Task: estimate the GGA-PBEsol result for neutral interstitial B (Bᵢ) in Nb₅B₂As (Fmmm, no. 69) (vs. pure elements, 32 atoms/cell).
Answer: formation energy 2.29 eV

Task: estimate the rVV10 result for a neutral Ge vacancy (site 2 of 4) in Ge4Bi3InTe10 (Pm) (36-atom cell, from the pure elements).
Answer: formation energy 1.14 eV

Task: estimate the optB88-vdW result for a neutral Sb-on-In antisite in In2SbBi (P-4m2) (32-atom cell, from the pure elements) (remark: doubtful: it includes the strain energy of another functional's geometry).
Answer: formation energy 1.23 eV

Task: estimate the MACE-MPA-0 (machine-learned potential) result for a neutral Sr antisite on the Ca site (Sr_Ca) in Ca₂Sr₃Sb₃ (P6₃/mcm, no. 193) (vs. pure elements, 32 atoms/cell).
Answer: formation energy 0.02 eV

Q: What does GGA-PBEsol give for neutral interstitial O (Oᵢ) in Sn₄InAg₁₅ (P4/mmm, no. 123) (vs. pure elements, 40 atoms/cell) (remark: doubtful)?
A: The formation energy is -0.22 eV.

Q: What does PET-MAD-S 1.6 (machine-learned potential) give for a neutral Ti vacancy (V_Ti) (16-fold site) in Al₆Ti₇ (R3̄m, no. 166) (Ti-rich environment, 52 atoms per supercell)?
A: The formation energy is 2.81 eV.

Q: What does vdW-DF3-opt2 give for a neutral Au vacancy (V_Au) (site 2 of 2) in Au₂Ti₃Zr₃ (Pmm2, no. 25) (vs. pure elements, 32 atoms/cell) (remark: doubtful: it includes the strain energy of another functional's geometry)?
A: The formation energy is 4.13 eV.

Task: estimate the GGA-PBEsol result for a neutral Ga vacancy (12-fold site) in DyCoGa5 (P4/mmm) (28-atom cell, from the pure elements).
Answer: formation energy 1.69 eV

Task: estimate the GGA-PBEsol result for neutral interstitial C (Cᵢ) in Ni₁₀ScLa (Pmmm, no. 47) (vs. pure elements, 24 atoms/cell).
Answer: formation energy 1.13 eV

Q: What does HSE give for a neutral Y antisite on the Co site (Y_Co) in Ni₈Co₄Y (C2/m, no. 12) (vs. pure elements, 26 atoms/cell) (remark: doubtful: it includes the strain energy of another functional's geometry)?
A: The formation energy is 3.19 eV.

Q: What does AM05 give for a neutral Ga vacancy (V_Ga) (site 3 of 3) in Al₂Ga₃N₄P (Cm, no. 8) (vs. pure elements, 30 atoms/cell) (remark: doubtful: it includes the strain energy of another functional's geometry)?
A: The formation energy is 2.43 eV.

Q: What does r2SCAN+D3(BJ) give for a neutral Cu antisite on the Ti site (Cu_Ti) in TiCu₄Te₄ (I4̄2m, no. 121) (vs. pure elements, 36 atoms/cell)?
A: The formation energy is 3.01 eV.